Calculated properties

Crystal  Space group  Case  Theory  Remark  Result
bare GaN(101̄0) surface  -  reaction H2 → H* + H* (dissociative adsorption), surface cell area 0.99 nm²  r²SCAN+rVV10  -  Bader charge on the reacting Ga atom in the transition state 1.59 e; Bader charge on the reacting N atom in the transition state -1.55 e
fluorine interstitial defect in a-In-Zn-O, In/Zn = 2/1  -  site where it relaxes to a fluoride ion in charge state -1, d(F–Zn) = 2.07, 2.49 Å, d(F–In) = 2.12 Å, E_F = E_CBM, μ_F = ½E(F₂)  hybrid DFT (HSE06)  a learned potential made the glass; not checked against measurements; one site in one model; includes a lasting rearrangement of the glass  formation energy at charge -1 -3.08 eV
4H-SiC  P63mc  Mg on Si's site next to vanadium (V, which isn't a vacancy) on Si's site, 4H polytype, charge -1, Cs symmetry, local vibrational mode: the 3rd highest of 5, mostly of atoms other than the defect's Mg, in a phonon gap  DFT (r2SCAN)  its lab check passed, but had no case like this; the structure may be metastable in r2SCAN  Δω_harm (²⁴Mg → ²⁶Mg at the defect Mg) -1.8 cm⁻¹
clean Si(001)-(2×1) with the top three layers replaced by Ge  -  reaction SiH4(g) → SiH3* + H* (dissociative adsorption) at the two atoms of one dimer (bare Ge and bare Ge), surface cell area 2.36 nm²  HSE06-D3(BJ)//r²SCAN+rVV10  not checked against measurements  adsorption energy of the reactant before it reacts (negative values mean binding) -0.53 eV; energy change on going from the separated reactants to the product -1.58 eV
the reaction MoCl4* + Si* → MoCl3* + SiCl* on Mo/Si-terminated tetragonal MoSi2(110)  -  -  RPBE//rev-vdW-DF2  -  E_act vs. separately adsorbed reactants 1.12 eV
β-Si₃N₄(101̄0) (NH₂: 4.5 nm⁻², NH: 4.5 nm⁻²)  -  band of the bend of NH bonded to two Si (mixed with the antisymmetric Si-N stretch of NH bonded to two Si; 5 modes per cell) at the reacting site after the step N-H* + HfCl4 → N-HfCl3* + HCl, 1.3 nm² supercell  DFT (PBEsol)  not checked against measurements; the product may have lower forms  infrared intensity I_⊥ (per cell, field perpendicular to the surface plane) 7.7 km/mol
alpha-Al₂O₃  R3̄c  point defect Agᵢ, charge 0, spin 1/2, about C3 symmetry, nucleus: Al with 3 O at 1.78 Å and 1 Ag at 2.17 Å, with the most spin  hybrid DFT (HSE06)  this charge is never the stable one; the isotropic part lacks core polarization  a_iso(²⁷Al) 1285 MHz; ²⁷Al anisotropic hyperfine constant b (A∥ = a + 2b) 35.5 MHz
freestanding (001)-oriented antipolar Pbca HfO₂ thin film with a thickness of 6 cation layers  -  Miller indices on a 10.0 × 5.2 × 5.0 Å lattice, bare, 1 Al dopant(s) on Hf sites + 1 H interstitial(s) per 52 Å², dopants in cation layer 2  r²SCAN on r²SCAN+rVV10 geometries  the same calculation in r2SCAN+rVV10 missed its lab check; includes a lasting rearrangement of the host; includes a move of the H to the surface  Al segregation energy with respect to the middle of the slab (negative values favor segregation) -1.740 eV per Al
monoclinic HfO₂  P2₁/c  Sn_Hf-C_O complex, charge -1, spin 1/2, on the O site with 4 Hf at a mean 2.20 Å, about C1 symmetry, nucleus: Sn with 5 O at 2.05 to 2.34 Å and 1 C at 2.06 Å, part of the defect, 2.06 Å from the atom with the most spin  hybrid DFT (HSE06)  this charge is never the stable one; the isotropic part lacks core polarization  principal ¹¹⁹Sn hyperfine coupling constant of smallest magnitude 611 MHz; intermediate-magnitude principal component of the tin-119 hyperfine interaction 629 MHz; tin-119 hyperfine tensor eigenvalue with the largest absolute value 644 MHz
(0001) surface of α-quartz (SiO₂) with 9.7 geminal silanol groups per nm²  -  N atom (in C11H25HfN3; bonded to H, 2 C and Hf; donating an H bond to O; N-C 1.47 to 1.48 Å, N-Hf 2.39 Å) of reacted HfCp(NMe2)3 (turned into C11H25HfN3 (with H2 from the slab, on O)), adsorption density 0.70 nm⁻²  PBEsol ΔSCF on r²SCAN+rVV10 geometries  not checked against measurements; other products may be lower  core-level N 1s binding-energy shift relative to N bonded to 2 C and Hf in gaseous HfCp(NMe2)3, a mean over 3 such atoms 3.06 eV
sinoite (Si₂N₂O)  -  point defect Sb_Si, net magnetization 1 μB (q = -2), 0 μB (q = -3), metastable geometry for q = -3  DFT (r2SCAN)  one charge is never the lowest (negative U); the same atoms are lower as another defect  mass-weighted lattice relaxation ΔQ between the -2 and -3 charge states 2.88 amu^½ Å; maximum atomic displacement between charge states -2 and -3 0.44 Å
a free-standing (001) film of 6 cation layers cut from monoclinic (P21/c) ZrO2  -  2×1 cell, bare, doped with 1 Nb for Zr and 1 N for O per 54 Å² cell, dopants in the outermost cation layer  r²SCAN+rVV10  not checked against measurements  energy of solution of Nb from monoclinic NbON, releasing monoclinic ZrO₂ -0.180 eV per Nb; ΔE_vac(doped) − ΔE_vac(undoped) with ΔE_vac taken as dopant-side face minus far face -0.29 eV
amorphous oxide of Ga and Zn in the atomic ratio 1:1  -  O atom (of a hydroxyl; neighbours Ga at 1.83 Å (which has 4 O), Ga at 2.04 Å (5 O); H at 0.968 Å; 0.97 Å from the defect) at an O vacancy holding two H (charge +2; as one H on metal and a hydroxyl; the missing O was bonded to 2 Ga and 1 Zn; nearest metals Ga at 1.7 Å, Ga at 1.9 Å, Zn at 2.3 Å, Zn at 2.7 Å and Ga at 3.4 Å)  r²SCAN ΔSCF  a learned potential made the glass; without the cell's charged background, about 0.2 eV higher per unit of positive charge  O 1s chemical shift in binding energy, referenced to the average of all O sites in the defect-free film 1.94 eV
SiO₂ on pseudomorphic Si₀.₇₅Ge₀.₂₅(001) with the in-plane lattice constant of Si  -  Si dangling bond (backed by two Si and one Ge, a model of the Pb1 centre) near the interface, 1.0 Å into the Si0.75Ge0.25 from interface 1, total charge 0, reaction: Si-H + HCl → Si-Cl + H2  DFT (r2SCAN)  one path at one site in one model; not checked against measurements  energy of the reaction's starting structure, taking the isolated uncharged passivated site plus HCl in vacuum as zero 0.62 eV; energy of the transition state with respect to a lone neutral passivated site and a free HCl molecule 1.75 eV; energy of the final state with respect to the neutral passivated site alone and a free HCl molecule 0.83 eV; total-energy change from separated reactants to separated products 0.06 eV
beta-Ga2O3  C2/m  Ca on Ga's site next to Fe on Ga's site, in its lowest form at each charge  DFT (r2SCAN)  the supercell may bias an open shell's anisotropy; not checked against measurements  strain derivative of the formation energy in charge state 0 under tensile biaxial strain in the (001) plane -217 meV/%; strain derivative of the defect formation energy under uniaxial tension along [100], charge state 0 -76 meV/%
amorphous GeO2  -  reaction Ge-O + CH3OH → Ge-OCH3 + H-O of one molecule with one Ge-O bond, at one 1.74 Å bond picked as typical, with the attacked Ge bonded to 4 O, and the leaving O to 2 Ge at an angle of 126° to the bond  PBE0-D3(BJ) on r²SCAN+rVV10 geometries  barely checked against measurements; a learned potential made the glass; probably about 0.2 eV too low, to judge by coupled cluster on molecules; the highest of 2 saddles  ΔE‡ (relative to the separated gas molecule and glass) 1.07 eV
amorphous In-Ga-Zn-O (In:Ga:Zn = 1:4:1)  -  Ga atom (bonded to 4 O; 3.80 Å from the defect) at interstitial H (charge -1; as H on metal; nearest metals In at 1.7 Å, Ga at 2.6 Å, In at 2.7 Å, Ga at 2.8 Å and Zn at 2.8 Å)  DFT (r2SCAN)  not checked against measurements; a learned potential made the glass; usually not the lowest form at this charge; without the cell's charged background, about 0.2 eV higher per unit of positive charge; with the core hole its sign may differ  Ga 1s BE shift (initial state only) vs. mean Ga BE of the defect-free film 0.12 eV; initial-state ΔBE(Ga 1s) vs. the same atom without the defect -0.10 eV
diamond-cubic Ge  Fd3̄m  S_Ge-C_Ge complex, N↑ − N↓ equivalent to 1 μB at q = +1 and 0 μB at q = 0  DD-r²SCAN  such values missed their lab check  0 K emission peak width (FWHM) for capture of a CBM electron by the +1 charge state 0.11 eV; emission FWHM at 0 K for hole capture in charge state 0 0.10 eV
ordered Ga₀.₇₅Al₀.₂₅P  P4̄3m  point defect Fᵢ, ordered alloy  hybrid DFT (HSE06)  a lower state may be missing; this method missed its lab check  most positive thermodynamically stable charge state 1 e; lowest thermodynamically stable charge state -1 e
Mg-substituted cubic BN (F-43m) ([Mg] = 5.3×10²¹ cm⁻³, 6.25% of B sites)  -  periodically repeated neutral dopants, lattice constants fixed at the undoped r2SCAN values, no SOC  HSE06 on r²SCAN geometries  this method missed its lab check  calculated band gap change of the undoped host at the same hole concentration in a jellium background -0.043 eV; optical mass of the pristine host at the same hole density with compensating jellium 0.714 m_e; ħω_p (unscreened, undoped host with jellium background, equal hole density) 3.20 eV
transition state for the gas-phase protolysis reaction RuCl₄ + HCOOH → Ru(HCOO)Cl₃ + HCl  -  on the S = 0 spin surface  ωB97X-D3(BJ)  -  interatomic distance R(H-Cl) of the incipient bond 1.29 Å; Mayer bond index for the forming H-Cl bond 0.94
the aqueous cleavage of the Si-Si bond of SiH(SiH3)(OH)-SiH3 (a cluster model of silicon) by HF2⁻ with NH4⁺  -  3 further explicit waters, etchant at 1 mol/L, its parts already together, associative path  B3LYP-D4/C-PCM  this method missed its lab check  free energy rise between the two structures that determine the ωB97M-V barrier (25 °C) 94.1 kJ mol⁻¹
CH₃Cl on Al-terminated NiAl(100)  -  -  detailed balance with unit sticking on optB88-vdW//rev-vdW-DF2  the same calculation in rev-vdW-DF2 missed its lab check on binding energies  log10(k_des/s⁻¹) at 200 °C 10.0; log10(k_des/s⁻¹) at 300 °C 10.8; log10(k_des/s⁻¹) at 400 °C 11.3
aqueous oxidation of the Si-H bond of Si(SiH3)(PH2)(OH)-H (a cluster model of silicon with phosphorus) by peracetic acid  -  multistep oxidation in 1 M etchant with 3 extra explicit solvent waters  r²SCAN-D4/SMD//B3LYP-D4  this method missed its lab check; the change with temperature is unreliable  log10 k (Eyring, per bond, k in s⁻¹, 80 °C, 1 M etchant) 2.3
substitutional In on an Si site near the amorphous SiO₂/amorphous InGaZnO₄ interface  -  4-coordinated site (all O) in amorphous SiO₂, 5.5 Å away from interface 1  HISS  one site in one model; involves a charge at which the stack's own anions bond to each other; the same calculation in HSE06 missed its lab check  defect level (+1/0) above E_V of a-InGaZnO₄ 1.19 eV
gaseous (CH2SiCl2)2  -  name: 1,1,3,3-tetrachloro-1,3-disilacyclobutane  binary-encounter-Bethe (BEB) theory on G0W0 levels//ωB97X-D3(BJ)  not checked against measurements  total electron-impact ionization cross section at 12 eV 0.283 Å²; total electron-impact ionization cross section at 15 eV 3.03 Å²; total electron-impact ionization cross section at 20 eV 9.06 Å²; total electron-impact ionization cross section at 30 eV 17.3 Å²; total electron-impact ionization cross section at 50 eV 23.5 Å²; total electron-impact ionization cross section at 70 eV 24.5 Å²
ZB InP  -  O_P-O_P complex, charge 0, atom: P with 4 In at 2.54 to 2.74 Å, 4.3 Å from the defect  PBEsol ΔSCF on r²SCAN geometries  such values missed their lab check, which had only other elements; one k-point can split like atoms by about 0.3 eV  P 2p core-level binding energy shift from the defect-free crystal -0.28 eV
H₂O₂* → 2 OH* on Cp-precovered Rh(111) (1.9 Cp/nm²)  -  1.57 nm² surface supercell  optB88-vdW//rev-vdW-DF2  the same calculation in rev-vdW-DF2 missed its lab check on clean surfaces' barriers; any barrier to entering the layer is left out  energy of the activated complex relative to the reactant in the gas phase -0.76 eV
Si(100)-(2×1) passivated with one Br per dimer atom (two per dimer)  -  removal of one surface atom as SiBr(g), surface unit cell of 1.18 nm²  HSE06//r²SCAN+rVV10  not checked against measurements; an upper bound  minimum removal energy over the sites sampled, any ligands coming from the surface 5.89 eV
TiO₂(110) (rutile, initially clean) + 7.8 HBr(ads) per nm²  -  surface unit cell of 1.15 nm²  r²SCAN+rVV10  a rebuilt layer, which a real surface needn't reach; sensitive to the slab's thickness  avg. Bader partial charge, added Br on 1 Ti -0.50 e
cyclo[C(CO)CHCHCHCH]* → cyclo[CCHCHCHCH]* + CO* on the Ir(100) surface  -  -  RPBE//rev-vdW-DF2  not checked against measurements  Δ_rE for separately adsorbed species -0.59 eV
P migration (inward) at NbSi₂(101̄2) (Si termination)  -  starting at the energetically preferred surface site and ending at the preferred site in the first 2.15 Å below the surface, 1.0 P atoms/nm²  RPBE + harmonic transition-state theory on rescaled rev-vdW-DF2 geometries and vibrations  not checked against measurements; the saddle leads to a state with a displaced host atom  log₁₀(k/s⁻¹) at 200 °C -26.4; log₁₀(k/s⁻¹) at 300 °C -19.6; log₁₀(k/s⁻¹) at 400 °C -14.8